substitutional Mg on the Si site at the Si-terminated CoSi2(111)/N-terminated WC-type TaN(0001) coincidence interface, substitution at the most open Si site, coverage one solute per 0.86 nm², 7 and 12 surface cells matched, relative rotation 10.9°, TaN strained -2.2% and -2.2% | r²SCAN (remark: not checked against measurements; an idealized interface, with no sites tried inside the TaN; a lower structure may exist; the clean interface may be only metastable) | segregation energy from substitutional solution in the CoSi2 bulk (negative when the solute is bound): -1.02 eV
Cl replacing Co at the coincident-site interface formed by Si-terminated CoSi2(111) and Ru(0001), one impurity atom per 0.86 nm², near-coincidence match of 7:13 surface cells, in-plane rotation 5.2°, misfit accommodated by straining the ruthenium 2% and 2% | r²SCAN (remark: not checked against measurements; an idealized interface, with no sites tried inside the Ru) | segregation energy at the most stable site, relative to a substitutional site in bulk CoSi2 (negative = favorable segregation): -0.85 eV
Mn substituting for Si at the Σ9 (221)[1-10] symmetric tilt grain boundary in fluorite CoSi2, solute swapped for a Si atom 3.6 Å from the plane of the boundary, one per 1.27 nm² of boundary area | r²SCAN (remark: not checked against measurements) | segregation energy from substitutional solution in the CoSi2 bulk (negative when the solute is bound): -0.03 eV
Sb in place of Si at the coincident-lattice interface between the Si-terminated (111) face of CoSi2 and the (110) face of bcc Ta, one impurity atom per 1.22 nm², near-coincidence match of 5:8 surface cells, in-plane rotation 24.7°, misfit accommodated by straining the tantalum 0.5% and -1.5% | r²SCAN (remark: not checked against measurements; an idealized interface, with no sites tried inside the Ta) | segregation energy at the most stable site, relative to a substitutional site in bulk CoSi2 (negative = favorable segregation): 0.05 eV